Computed values

| formula | space group | system | functional | result |
|---|---|---|---|---|
| LiOH | P4/nmm | palladium at the lithium position, under -1% of biaxial strain in the (001) plane, 1 in 8 | PBE+D3(BJ) | substitution energy 5.19 eV |
| AgCu3As4S4 | Pm | neutral As vacancy (site 2 of 4), 24-atom cell | DFT (PBEsol) | mean outward relaxation of the nearest neighbours around the defect -0.113 Å; largest displacement magnitude among host-lattice atoms 0.644 Å |